At the HSE level, Sn7GeO16 [Immm, no. 71] shows a computed energy band gap of 2.8 eV. According to r²SCAN, the copper iridium telluride CuIr2Te4 [Fd-3m, no. 227] has a net magnetic moment μ of 0.0 μB per atom. At the r²SCAN level, the (101) surface of AgCuInGaTe4 [I-4] shows a γ_surf of 0.3 J/m². According to r²SCAN, the (10-14) surface of potassium lanthanum telluride KLaTe2 [R-3m, no. 166] has an ionization energy of 4.8 eV. According to evGW0 from r2SCAN, Pb2ZrS4 [Pbam] has an evGW0 direct band gap of 2.19 eV. At the r²SCAN level, Hf3TiN4 [R-3m] shows a variation of reflectance R with polarisation at 633 nm of 1 points, an average interband ε2 from 800 to 2500 nm of 19.8, a mean absorption cross section per unit volume of a small sphere in water at wavelengths from 700 to 1350 nm of 0.94 μm² per μm³ and a mean absorption cross section per unit volume of a small sphere in water at wavelengths from 400 to 700 nm of 61.4 μm² per μm³. At the r²SCAN level, the (0001) surface of tantalum niobium carbide TaNb2C2 [R-3m, no. 166] shows a WF of 4.6 eV. At the r²SCAN level, Lu2ZrO5 [C2/m] shows a bulk modulus of 157 GPa. At the r2SCAN+rVV10, harmonic level, the magnesium cadmium zinc telluride Mg2CdZn2Te5 [I-4m2, no. 119] shows a softest optical mode frequency at the Γ point (r2SCAN, negative for an unstable mode) of 33 cm-1, a max. phonon frequency at q = 0 (r2SCAN, without NAC) of 300 cm-1, a lowest cell-doubling phonon frequency (r2SCAN, negative if imaginary) of 19 cm-1, an ω_max (r2SCAN) of 302 cm-1, a phonon DOS centroid (r2SCAN) of 135 cm-1 and a r2SCAN ratio of the top to the bottom of the first phonon gap (1 if gapless) of 1.05. According to HSE, BiAlTeO6 [P312] has a ΔHf of -1.7 eV per atom. At the r2SCAN+U level, the magnesium tantalum vanadium oxide MgTa4VO12 [P1, no. 1] shows a net magnetic moment μ of 0.0 μB per atom. According to r²SCAN, the barium indium osmium oxide Ba2InOsO6 [Fm-3m, no. 225] has a ΔHf of -2.2 eV per atom. At the AMSET without the carriers' screening of phonons (r2SCAN's bands fitted to HSE06's, with spin-orbit coupling) level, SnP2Se6 [R3, no. 146] shows a fraction of hole scattering due to polar phonons in the pure crystal at 900 K of 92 %, a best-to-worst-axis S²σ ratio at 900 K from AMSET, at the hole concentration that maximises the best-axis S²σ of 49.5, a maximum p-type power factor along the best axis at 900 K from AMSET of 9.3 μW/(cm K²), a p-type conductivity at p = 10¹⁹ cm⁻³ and 900 K (AMSET) of 3 S/cm and an AMSET-calculated mobility at 900 K for a hole concentration of 10¹⁹ cm⁻³ of 2 cm²/Vs. At the r²SCAN level, thallium iridate pyrochlore shows a crystallographic density Dx of 11.24 g cm⁻³, a ΔE vs. competing phases of -52 meV/atom, a cohesive energy of the solid of 4.38 eV per atom and a N(EF) of 0.28 per eV per atom. According to r2SCANh, of the electrons alone, at long wavelengths, the strontium indium selenide SrIn2Se4 [Fddd, no. 70] has a birefringence Δn of 0.322 and an optical refractive index of 2.388. At the r²SCAN level, wurtzite beryllium selenide shows a bulk modulus of 79 GPa. Measurements on BeSe (F-43m) find a bulk modulus of 92.2 GPa. At the HSE level, the magnesium mercury telluride MgHgTe2 [R3m, no. 160] shows a computed direct band gap of 1.03 eV and a computed energy gap including spin-orbit interaction of 0.73 eV. At the r2SCAN+U level, double perovskite UNiSr2O6 shows a crystallographic density Dx of 6.92 g cm⁻³ and a ΔE vs. competing phases of 21 meV/atom. At the GGA-PBEsol level, MnFe6Ga6 intermetallic [Immm, no. 71] shows a net magnetic moment μ of 1.1 μB per atom. At the DD-RSH-CAM with spin-orbit coupling level, InSiS3 [R-3] shows a computed difference between the lowest direct and fundamental band gaps (E_dir − Eg) in DD-RSH-CAM of 0.75 eV. At the r2SCAN+DMFT at 600 K with a fixed double counting level, the manganese iron silicide Mn3FeSi4 [R3, no. 146] shows a resistivity change with the assumed scattering rate scaled by 0.1 of 40 % and a κe (DMFT, 600 K) of 7.16 W/mK. At the Boltzmann equation in the hybrid HSE06, with Hg's mass set to 50 level, the gadolinium mercury oxide Gd2HgO4 [C2/m, no. 12] (temperature: 300, mass of: Hg, mass: 50.0) shows an average fractional linewidth Γ/ω at T = 300 K from the HSE06 phonon BTE with a fictitious mass for one atomic species of 2.52 %, a κC/(κP + κC) at T = 300 K (phonon BTE, HSE06, mass substitution on one element) of 6.79 %, a proportion of heat-carrying phonon scattering due to 4-phonon interactions at 300 K (Peierls-Boltzmann equation, HSE06 hybrid functional, one element assigned a different mass) of 6.3 % and a 50% heat accumulation mean free path Λ50 at 300 K from the Boltzmann transport equation (HSE06, mass substitution on one element) of 48.7 nm. At the phonons at Γ and the response to a field (r2SCAN) level, the lanthanum bismuth oxide La3BiO7 [Cmcm, no. 63] shows a static dielectric constant used in AMSET of 21.9 and an effective energy of the polar optical phonons of 54 meV. According to HSE, LiGe3SbTe5 [R3m, no. 160] has a computed energy band gap of 1.0 eV.